compound	system	method	remark	result
zirconium on the silicon site near the interface of o-Hf₀.₅Zr₀.₅O₂(100) on a-SiO₂	z = 1.5 Å into a-SiO₂ (z = 0 at interface 1), bonding neighbors: 4 O	TASK	one site in one model; the same calculation in HSE06 missed its lab check	position of the 0/-1 level above the valence-band top of orthorhombic Hf₀.₅Zr₀.₅O₂ 5.05 eV
V_O near the interface of orthorhombic Hf₀.₅Zr₀.₅O₂ with its (100) face on amorphous Al₂O₃	0.1 Å from interface 2 in a-Al₂O₃, coordinated by 2 Al, 1 Hf and 1 Zr	TASK	one site in one model; a metastable level in HSE06; a lower structure may be missing; the same calculation in HSE06 missed its lab check	position of the +2/+1 level above the valence-band top of orthorhombic Hf₀.₅Zr₀.₅O₂ 4.06 eV